First-principles data

Calculations on the (130) surface of Ti2NbSi (P42/n) with DFT-PBEsol yield a specific surface energy of 2.4 J m⁻². With DFT-r2SCAN, we obtain for a (151) slab of Ti<sub>10</sub>Ga<sub>3</sub>Sb<sub>3</sub> (titanium gallium antimonide) (Fmm2, #42) a specific surface energy of 1.7 J m⁻². With DFT-r2SCAN, we obtain for the (010) surface of MgAlON (Pca21) a specific surface energy of 1.4 J m⁻². Calculations on a (0001) slab of SrMg<sub>5</sub>P<sub>4</sub> (strontium magnesium phosphide) (P-3m1, #164) with r2SCAN+rVV10 yield a specific surface energy of 0.8 J m⁻². With DFT-r2SCAN, we obtain for the (11-20) surface of YSb3Te6 (R3m) a specific surface energy of 0.5 J m⁻². Calculations on a (111) slab of Mn<sub>6</sub>ZnGaN<sub>2</sub> (manganese zinc gallium nitride) (Fm-3m, #225) with DFT-r2SCAN yield a specific surface energy of 1.5 J m⁻². Calculations on the (101) surface of V8Co (I4/mmm) with DFT-r2SCAN yield a specific surface energy of 2.7 J m⁻². Calculations on the (210) surface of Y5Al3C4 (P4/mbm) with DFT-r2SCAN yield a specific surface energy of 1.5 J m⁻². Calculations on a (001) slab of Pd<sub>4</sub>InSi (palladium indium silicide) (Pnma, #62) with DFT-r2SCAN yield a specific surface energy of 1.3 J m⁻². Calculations on a (10-10) slab of KIrSe<sub>2</sub> (potassium iridium selenide) (P-3m1, #164) with DFT-r2SCAN yield a specific surface energy of 0.6 J m⁻². Calculations on a (10-2) slab of Pb<sub>8</sub>Ti<sub>8</sub>O<sub>23</sub> (lead titanium oxide) (Pm, #6) with r2SCAN+U (remark: may be polar) yield a specific surface energy of 0.9 J m⁻². With DFT-r2SCAN, we obtain for a (041) slab of Mn-Ga compound Mn<sub>5</sub>Ga (Cmmm, #65) a specific surface energy of 1.7 J m⁻². With r2SCAN+rVV10, we obtain for F (201) (Cmce, #64) a specific surface energy of 0.1 J m⁻². With DFT-r2SCAN, we obtain for antiperovskite Ca<sub>3</sub>BiN (110) (Pm-3m, #221) a specific surface energy of 1.0 J m⁻². Calculations on a (118) slab of Nd-Pt-In compound NdPt<sub>2</sub>In<sub>7</sub> (I4/mmm, #139) with r2SCAN+rVV10 yield a specific surface energy of 1.1 J m⁻². With DFT-r2SCAN, we obtain for a (01-12) slab of Pt-Ag compound PtAg<sub>2</sub> (P-3m1, #164) a specific surface energy of 1.3 J m⁻². With DFT-r2SCAN, we obtain for a (411) slab of Mo-Pd compound MoPd<sub>8</sub> (I4/mmm, #139) a specific surface energy of 1.8 J m⁻². Calculations on Li<sub>2</sub>Sn(OH)<sub>6</sub> (21-31) (P-31m, #162) with DFT-r2SCAN (remark: perhaps lowered by a distortion) yield a specific surface energy of 0.2 J m⁻². With DFT-r2SCAN, we obtain for triclinic Mn<sub>4</sub>Al<sub>11</sub> (110) a specific surface energy of 1.5 J m⁻². Calculations on a (131) slab of La-Ag-Bi compound LaAg<sub>2</sub>Bi<sub>2</sub> (Cmcm, #63) with r2SCAN+rVV10 yield a specific surface energy of 0.9 J m⁻². Calculations on a (010) slab of V<sub>4</sub>C<sub>3</sub> (vanadium carbide) (Cmmm, #65) with DFT-r2SCAN yield a specific surface energy of 2.2 J m⁻². With DFT-r2SCAN, we obtain for ordered Sr<sub>0.25</sub>Ca<sub>0.75</sub>HfO<sub>3</sub> (10-1) (Pm, #6) a specific surface energy of 1.4 J m⁻². Calculations on a (112) slab of Sc-Au-Zn compound Sc<sub>3</sub>Au<sub>4</sub>Zn<sub>2</sub> (I4/mmm, #139) with DFT-r2SCAN yield a specific surface energy of 1.1 J m⁻². With DFT-r2SCAN, we obtain for ScCrTeO<sub>6</sub> (10-12) (P-31c, #163) a specific surface energy of 1.3 J m⁻². With r2SCAN+rVV10, we obtain for the (001) surface of CaSbS2Br (C2/m) a specific surface energy of 0.3 J m⁻². Calculations on ordered CdTe<sub>0.75</sub>Se<sub>0.25</sub> (230) (Pmn2<sub>1</sub>, #31) with r2SCAN+rVV10 yield a specific surface energy of 0.3 J m⁻². Calculations on a (11-20) slab of Hf-Zr-Rh compound HfZr<sub>2</sub>Rh<sub>3</sub> (P-3m1, #164) with DFT-r2SCAN yield a specific surface energy of 1.5 J m⁻². With DFT-r2SCAN, we obtain for a (001) slab of Mn-Co compound Mn<sub>4</sub>Co<sub>3</sub> (I4/mmm, #139) a specific surface energy of 1.9 J m⁻². With DFT-r2SCAN, we obtain for a (01-12) slab of LiAgF<sub>2</sub> (lithium silver fluoride) (R-3m, #166) a specific surface energy of 0.3 J m⁻². Calculations on Ag<sub>4</sub>CdGe<sub>2</sub>S<sub>7</sub> (010) (Cc, #9) with DFT-r2SCAN (remark: perhaps lowered by a distortion) yield a specific surface energy of 0.4 J m⁻². With DFT-r2SCAN, we obtain for a (10-1) slab of sibirskite (CaBO<sub>2</sub>(OH)) a specific surface energy of 0.7 J m⁻². Calculations on a (201) slab of Sc-Au-Sn compound Sc<sub>2</sub>Au<sub>2</sub>Sn (P4/mbm, #127) with DFT-r2SCAN yield a specific surface energy of 1.1 J m⁻².